First-principles data

The (110) surface of Ti3FeN (space group Cmcm) (5.7 Å film) was studied in optPBE-vdW, where its density of states within about 0.2 eV of the Fermi energy equals 0.850 states/eV per atom.
The (11-20) surface of TaWMo4Al2 (space group R-3m) (11.1 Å film) was studied in r2SCAN meta-GGA (remark: doubtful), where its density of states within about 0.2 eV of the Fermi energy equals 0.958 states/eV per atom.
The (11-20) face of rhombohedral CoPt2Ni (space group R-3m, #166) (4.0 Å film) was studied in vdW-DF-cx, where its density of states within about 0.2 eV of the Fermi energy equals 1.599 states/eV per atom, its spin polarization around the Fermi energy equals -72.73 % and its max. atomic spin moment ms equals 2.103 Bohr magnetons.
Within HSE06 hybrid DFT, the (10-10) face of hexagonal Ni2Sn (space group P63/mmc, #194) (11.0 Å film) is found to have a density of states within about 0.2 eV of the Fermi energy of 0.482 states/eV per atom.
Within AM05, the (101) face of tetragonal ScGe (scandium monogermanide) (space group I41/amd, #141) (7.6 Å film) is found to have a density of states within about 0.2 eV of the Fermi energy of 0.643 states/eV per atom.
Within MGGAC, hexagonal NbRuGe (space group P-6m2, #187) is found to have a density of states within about 0.2 eV of the Fermi energy of 0.475 states/eV per atom and a ⟨vF⟩ of 5.955 10⁵ m/s.
Within DFT (PBEsol), the (010) face of monoclinic Co2Ag3Al3 (space group Cm, #8) (7.2 Å film) is found to have a density of states within about 0.2 eV of the Fermi energy of 0.652 states/eV per atom, a spin polarization around the Fermi energy of -26.05 % and a max. atomic spin moment ms of 1.582 Bohr magnetons.
Within r2SCAN+D3(BJ)-ATM, tetragonal La2Y2Ge2O (space group I4/mmm, #139) is found to have a density of states within about 0.2 eV of the Fermi energy of 0.954 states/eV per atom.
Within HSE06 hybrid DFT, the (11-20) face of hexagonal Ta4GaGeC2 (space group P-6m2, #187) (7.9 Å film) is found to have a density of states within about 0.2 eV of the Fermi energy of 0.365 states/eV per atom.
The (101) face of tetragonal MnAu4Ag (space group P4/mmm, #123) (9.4 Å film) was studied in SCAN+rVV10 (remark: not the ground state; doubtful), where its density of states within about 0.2 eV of the Fermi energy equals 0.356 states/eV per atom and its spin polarization around the Fermi energy equals 0.11 %.
Within r2SCAN meta-GGA, the (110) face of tetragonal TiMnRh2 (space group P4/mmm, #123) (4.3 Å film) (remark: doubtful) is found to have a density of states within about 0.2 eV of the Fermi energy of 0.678 states/eV per atom and a spin polarization around the Fermi energy of 3.50 %.
Within DFT (PBEsol), the (100) face of tetragonal NpAsTe (space group P4/nmm, #129) (10.1 Å film) is found to have a density of states within about 0.2 eV of the Fermi energy of 2.545 states/eV per atom, a spin polarization around the Fermi energy of 94.59 % and a max. atomic spin moment ms of 3.605 Bohr magnetons.
ZrTi2Te4 (space group C2/m) was studied in GAM, where its density of states within about 0.2 eV of the Fermi energy equals 0.768 states/eV per atom.
Within DFT-LDA, the (100) surface of Y2Pd2In (space group P4/mbm) (15.3 Å film) (remark: doubtful) is found to have a density of states within about 0.2 eV of the Fermi energy of 0.628 states/eV per atom.
A (110) film of Ti2NbSb (about 10 Å thick (on the ordered crystal's own axes), with P for the outermost Sb) was studied in HSE06 hybrid DFT, where its density of states within about 0.2 eV of the Fermi energy equals 0.607 states/eV per atom.
The (001) surface of VNiGe (space group Pnma) (3.5 Å film) was studied in r2SCAN meta-GGA, where its density of states within about 0.2 eV of the Fermi energy equals 0.883 states/eV per atom.
The (100) face of tetragonal FeCo3 (space group I4/mmm, #139) (5.2 Å film) was studied in HSE06 hybrid DFT, where its density of states within about 0.2 eV of the Fermi energy equals 0.246 states/eV per atom, its spin polarization around the Fermi energy equals -25.81 % and its max. atomic spin moment ms equals 3.339 Bohr magnetons.
Within HSE06 hybrid DFT, the (001) face of orthorhombic ScIrAl2 (space group Cmcm, #63) (10.5 Å film) is found to have a density of states within about 0.2 eV of the Fermi energy of 0.405 states/eV per atom.
Within DFT-LDA, the (100) face of orthorhombic KNi2Sb2P2 (space group Immm, #71) (6.3 Å film) is found to have a density of states within about 0.2 eV of the Fermi energy of 0.565 states/eV per atom.
The (110) surface of Mn2RuSn (space group F-43m) (4.3 Å film) was studied in HSE06 hybrid DFT, where its density of states within about 0.2 eV of the Fermi energy equals 0.310 states/eV per atom, its spin polarization around the Fermi energy equals -25.34 % and its max. atomic spin moment ms equals 4.275 Bohr magnetons.
Within r2SCAN+D3(BJ)-ATM, orthorhombic Mg2ScSn3 (space group Cmmm, #65) is found to have a density of states within about 0.2 eV of the Fermi energy of 0.424 states/eV per atom.
A (001) film of Pd2Ni (about 12 Å thick ({110} on the underlying cubic axes), with Rh for the outermost Pd) was studied in r2SCAN meta-GGA, where its density of states within about 0.2 eV of the Fermi energy equals 0.919 states/eV per atom, its spin polarization around the Fermi energy equals -67.16 % and its max. atomic spin moment ms equals 1.301 Bohr magnetons.
A (001) film of WCr (about 13 Å thick ({110} on the underlying cubic axes), with V for the outermost Cr) was studied in r2SCAN meta-GGA, where its density of states within about 0.2 eV of the Fermi energy equals 0.708 states/eV per atom.
Within HSE06 hybrid DFT, tetragonal LuZnSn2 (space group P4/nmm, #129) is found to have a density of states within about 0.2 eV of the Fermi energy of 0.338 states/eV per atom.